r2SCAN predicts that an In atom (bonded to 5 O; 2.91 Å from the defect) at interstitial H (charge -1; as H on metal; nearest metals Zn at 1.7 Å, In at 1.9 Å, Zn at 2.5 Å, In at 2.9 Å and Zn at 3.2 Å) in amorphous In-Ga-Zn oxide (In:Ga:Zn = 1:1:4) (remark: not checked against measurements; a learned potential made the glass; usually not the lowest form at this charge; without the cell's charged background, about 0.2 eV higher per unit of positive charge; with the core hole its sign may differ) has an initial-state ΔBE(In 1s) vs. the In mean in the defect-free film of -0.10 eV and a ΔEB(In 1s, initial state) with respect to the same site in the defect-free cell of 0.14 eV.
r2SCAN predicts that an In atom (bonded to 6 O; 2.59 Å from the defect) at interstitial H (charge -1; as a hydroxyl; nearest metals In at 2.6 Å, In at 2.6 Å, In at 2.7 Å, Ga at 2.8 Å and In at 2.8 Å) in amorphous indium gallium zinc oxide with an atomic ratio of In:Ga:Zn = 2:2:1 (remark: not checked against measurements; a learned potential made the glass; it may ionize in a larger cell; metals trap two of the electrons, and in HSE06 such forms are almost never as stable as charge +1; without the cell's charged background, about 0.2 eV higher per unit of positive charge; with the core hole its sign may differ) has an initial-state ΔBE(In 1s) vs. the In mean in the defect-free film of 0.10 eV and a ΔEB(In 1s, initial state) with respect to the same site in the defect-free cell of -0.22 eV.
r2SCAN gives an In atom (neighbours O at 2.11, 2.12, 2.12, 2.19, 2.30 and 2.33 Å; nearest metal Zn at 3.17 Å) in amorphous indium gallium zinc oxide with an atomic ratio of In:Ga:Zn = 3:1:2 (no defects, quench #3) (remark: not checked against measurements; a learned potential made the glass) an initial-state ΔBE(In 1s) vs. the In mean in the defect-free film of -0.34 eV.
r2SCAN gives an In atom (bonded to 5 O; 3.77 Å from the defect) at an O vacancy (charge +2; the missing O was bonded to 1 In, 1 Ga and 1 Zn; nearest metals In at 2.4 Å, Zn at 2.5 Å, Ga at 3.0 Å, Ga at 3.4 Å and Zn at 3.8 Å) in amorphous InGaZnO4 with a low mass density of 4.75 g cm⁻³ (remark: not checked against measurements; a learned potential made the glass; includes a lasting rearrangement of the glass; without the cell's charged background, about 0.2 eV higher per unit of positive charge; with the core hole its sign may differ) an initial-state ΔBE(In 1s) vs. the In mean in the defect-free film of 0.11 eV and a ΔEB(In 1s, initial state) with respect to the same site in the defect-free cell of -0.09 eV.